First-principles data

KBaSn4 (space group P-3m1) / r2SCAN / magnetic moment 0.0 μB per atom
U2PS (space group R-3m) / r2SCAN / magnetic moment 1.3 μB per atom